Calculated properties

Crystal & Space group & Functional & Enthalpy of formation [eV atom⁻¹] \\
\hline
AgBi$_{3}$Sn$_{2}$ & Cc, no. 9 & r2SCAN+rVV10 & 0.17 \\